Calculated properties

Formula  Case  Method  Remark  Result
amorphous HfO$_{2}$ capacitor with TiN(001) electrodes  Ti atom (bonded to 5 N at 2.03 to 2.12 Å; 2.2 Å from the defect's centre; 2.1 Å into the electrode from the electrode's outer plane) at an N vacancy (4.2 Å into the electrode from the electrode's outer plane) in a stack  PBEsol ΔSCF on r2SCAN geometries  atoms' shifts narrowly missed their lab check; one small model of the interface; the stack has a lower, rebuilt form  ΔBE (Ti 2p, same atom, with defect minus without) -0.27 eV; initial-state contribution to the Ti 2p core-level shift relative to the same atom without the defect -0.31 eV; final-state contribution to the Ti 2p core-level shift relative to the same atom without the defect 0.04 eV
anatase TiO$_{2}$  H$_{i}$-V$_{O}$ complex, charge +1, atom: Ti with 5 O at 1.84 to 1.98 Å and 1 H at 2.03 Å, 2.0 Å from the defect  r2SCAN ΔSCF  such values missed their lab check, which had only other elements; the H fills the vacancy  Ti 2p core-level shift relative to the perfect crystal -0.15 eV; initial-state contribution to the Ti 2p core-level shift relative to the perfect crystal -0.10 eV; core-hole screening component of the titanium 2p XPS chemical shift vs. the defect-free crystal -0.05 eV
orthorhombic-phase Hf$_{0.5}$Zr$_{0.5}$O$_{2}$ with TiN(111) top and bottom electrodes and 5.6 O atoms added per nm²  Ti atom (bonded to 3 N at 2.06 to 2.14 Å, 1 C at 2.08 Å and 2 O at 2.14 to 2.23 Å; bonded to the added C; in the electrode's outer plane that the polarization points towards) at interstitial C (1.4 Å outside the electrode's outer plane that the polarization points towards) in a stack  LAK ΔSCF on r2SCAN geometries  atoms' shifts narrowly missed their lab check; one small model of the interface; the oxide has a head-to-head domain wall; includes a wider rearrangement of the stack  ΔBE (Ti 2p, same atom, with defect minus without) -0.06 eV
monoclinic-phase HfO$_{2}$(001) capacitor with Ti$_{3}$AlC(001) electrodes  Ti atom (bonded to 1 C at 2.13 Å, 1 O at 2.41 Å and 4 Al at 2.76 to 3.10 Å; bonded to the added O; in the electrode's outer plane) at interstitial O (2.1 Å into the monoclinic HfO2(001) from the electrode's outer plane) in a stack  PBEsol ΔSCF on r2SCAN geometries  atoms' shifts narrowly missed their lab check; one small model of the interface; includes a wider rearrangement of the stack; the stack's own moments are left out  ΔBE (Ti 2p, same atom, with defect minus without) 0.02 eV; initial-state contribution to the Ti 2p core-level shift relative to the same atom without the defect 0.05 eV; final-state contribution to the Ti 2p core-level shift relative to the same atom without the defect -0.03 eV
amorphous HfO$_{2}$/amorphous SiO$_{2}$ stack sandwiched between TiN(001) electrodes with 1.7 additional oxygen atoms/nm²  Ti atom (bonded to 1 O at 2.02 Å and 5 N at 2.03 to 2.22 Å; bonded to the added O; in the electrode's outer plane against the amorphous HfO2) at interstitial O (2.0 Å into the amorphous HfO2 from the electrode's outer plane) in a stack  r2SCAN ΔSCF  atoms' shifts narrowly missed their lab check; one small model of the interface; includes a wider rearrangement of the stack; atoms move off their sites  ΔBE (Ti 2p, same atom, with defect minus without) 0.52 eV
tetragonal SrTiO$_{3}$  V$_{Ti}$-V$_{O}$ complex, charge -2, on the O site with 2 Ti at 1.96 Å and 4 Sr at 2.67 to 2.85 Å, atom: Ti with 5 O at 1.78 to 1.95 Å, 2.1 Å from the defect  r2SCAN ΔSCF  such values missed their lab check, which had only other elements  Ti 2p core-level shift relative to the perfect crystal -0.29 eV; initial-state contribution to the Ti 2p core-level shift relative to the perfect crystal -0.42 eV; core-hole screening component of the titanium 2p XPS chemical shift vs. the defect-free crystal 0.13 eV
amorphous Al$_{2}$O$_{3}$ film with TiN(001) top and bottom electrodes and 5.2 × 10¹⁴ cm⁻² of extra oxygen  Ti atom (bonded to 6 O at 1.89 to 2.21 Å and 1 N at 2.16 Å; bonded to the added O; 2.0 Å into the amorphous Al2O3 from the electrode's outer plane) at interstitial O (2.1 Å into the amorphous Al2O3 from the electrode's outer plane) in a stack  LAK ΔSCF on r2SCAN geometries  atoms' shifts narrowly missed their lab check; one small model of the interface; the stack has a lower, rebuilt form; includes a wider rearrangement of the stack; atoms move off their sites; a final state screened by an electron from the metal, up to 1 eV under the poorly screened one  ΔBE (Ti 2p, same atom, with defect minus without) 0.60 eV
MIM structure with a monoclinic ZrO$_{2}$(010) dielectric, TiN(001) electrodes and 5.5 × 10¹⁴ cm⁻² of excess O  Ti atom (bonded to 1 O at 1.98 Å and 5 N at 2.04 to 2.20 Å; 3.1 Å from the defect's centre; in the electrode's outer plane) at C on O's site (0.8 Å outside the electrode's outer plane) in a stack  LAK ΔSCF on r2SCAN geometries  atoms' shifts narrowly missed their lab check; one small model of the interface; includes a wider rearrangement of the stack; atoms move off their sites  ΔBE (Ti 2p, same atom, with defect minus without) -0.61 eV